Computed values

chlorine incorporated in place of oxygen in an amorphous In-Ga-O network (In-to-Ga ratio of 1 to 1), oxygen site, original nearest neighbors: Ga 1.83 Å, In 2.09 Å, In 2.10 Å
functional: HSE06 (relaxed in HSE06)
remark: a learned potential made the glass; not checked against measurements; one site in one model; one of its charges may have a lower form; the ion has left its site, so it's more like an interstitial near a neutral vacancy; includes a lasting rearrangement of the glass
(-1/+1) CTL below the CBM: -0.74 eV

amorphous oxide with a metal composition of In:Ga:Zn = 1:3:2, O atom (bonded to 3 Ga and 1 Zn at 1.90 to 2.15 Å), no defects, quench #8
functional: r2SCAN
remark: such values missed their lab check; a learned potential made the glass
nuclear quadrupole coupling constant C_Q of ¹⁷O: 2.85 MHz
EFG asymmetry parameter η: 0.74

conversion of adsorbed N₂H₄ to 2 NH₂ adsorbates on acac/Mo(110) at a surface ligand density of 2.3 nm⁻², 1.75 nm² cell, acac: acetylacetonate
functional: r2SCAN+rVV10//rev-vdW-DF2
remark: not checked against measurements; the layer rearranges into a lower form than its reference; the layer has a lower arrangement that the search missed
reaction energy E_rxn, non-interacting separate adsorbates: -2.52 eV

amorphous oxide with a metal composition of In:Ga:Zn = 1:2:1, O atom (bonded to 2 In and 1 Zn; 1.73 Å from the defect) at interstitial H (charge +1; as a hydroxyl; nearest metals Zn at 2.2 Å, Zn at 2.6 Å, Ga at 2.7 Å, Ga at 2.8 Å and In at 2.9 Å)
functional: r2SCAN
remark: not checked against measurements; a learned potential made the glass; without the cell's charged background, about 0.2 eV higher per unit of positive charge; with the core hole its sign may differ
initial-state O 1s binding energy relative to the average for oxygen in the defect-free film: 0.03 eV
initial-state oxygen 1s core-electron binding energy minus that of the same atom without the defect: 0.46 eV

amorphous La2O3, reaction La-O + NH3 → La-NH2 + H-O of one molecule with one La-O bond, lowest found in a search over such bonds
functional: PBE0-D3(BJ) on r2SCAN+rVV10 geometries
remark: the same calculation in r2SCAN+rVV10 missed its lab check on reaction energies; a learned potential made the glass; the search is unsure in glasses with a metal; the attacked bond doesn't fully break
E(product) − E(empty glass) − E(free molecule): -1.09 eV

V_As near the Al₂O₃/As-terminated GaAs(001) interface, 6.5 Å into the GaAs from interface 1, the upper As-terminated (001) face of GaAs against Al2O3, at a site bonded to 4 Ga
functional: HSE06
remark: one site in one model; not converged with the cell's size; this method missed its lab check; includes rebonding
1D configuration coordinate offset ΔQ, charge states +1/-1: 11.0 amu^½ Å

tetragonal SrTiO₃(001) (TiO₂ termination), clean at the outset, carrying 2.5 adsorbed HF per nm², removal of one surface atom as SrF2(g), simulation cell with a 1.21 nm² cross-section parallel to the surface
functional: RPBE//r2SCAN+rVV10
remark: not checked against measurements; a rebuilt layer, which a real surface needn't reach; an upper bound
lowest removal energy found among the sites, with any ligands supplied by the surface: 2.90 eV

(111) surface of silicon with every outermost atom terminated by a single hydrogen atom, etch step (*Si)Si(OH)3 + H(g) → *Si• + SiH(OH)3(g) (H• breaking the last Si-Si back bond), computational cell spanning 1.15 nm² in the surface plane
functional: rev-vdW-DF2//r2SCAN+rVV10
remark: not checked against measurements
energy change on adsorption of the intact reactant (negative if bound): -0.07 eV
ΣE(isolated products) − ΣE(isolated reactants): -0.99 eV
energy of reaction from infinitely separated reactants to surface-bound products prior to desorption: -1.36 eV
desorption energy E_des of the volatile product: 0.37 eV